First-principles data

r²SCAN gives interstitial Nb in amorphous Ti₃₅Al₁₅N₅₀ (atom relaxed after insertion at the largest voids, unweighted mean over sites) (remark: a learned potential made the glass) a Bader charge of Nb at the saddle point of the lowest-barrier hop of 1.41 e, a VB(Nb) at the TS of the lowest-Ea hop of 14.6 Å³, a magnetic moment of Nb at the saddle point of the lowest-barrier hop of 0.1 μB and a nearest-neighbour distance of Nb at the saddle point of the lowest-barrier hop of 2.08 Å.